First-principles data

W3Mo2C5 in Cm, -1.5% biaxial strain in the (100) plane / PBEsol / density of states within about 0.2 eV of the Fermi level 0.177 states/eV per atom / energy relative to the unstrained cell 12.72 meV/atom / mean in-plane stress, positive in tension -13.57 GPa
C$_3$Hf$_2$W$_2$ in R$\bar{3}$m, #166 / PBE+rVV10L / density of states within about 0.2 eV of the Fermi level 0.488 states/eV per atom
rock-salt LaTe in Fm-3m / PBE / density of states within about 0.2 eV of the Fermi level 0.790 states/eV per atom / mean Fermi velocity 5.554 10⁵ m/s / shear modulus (Hill average) 22.43 GPa / Young's modulus (Hill average) 59.18 GPa / elastic constant C11 138.1 GPa / elastic constant C12 12.61 GPa
AgTa$_2$ in P$\bar{3}$m1, #164, fixed Mo$_2$Ag cell / LDA / density of states within about 0.2 eV of the Fermi level 0.904 states/eV per atom / mean Fermi velocity 3.722 10⁵ m/s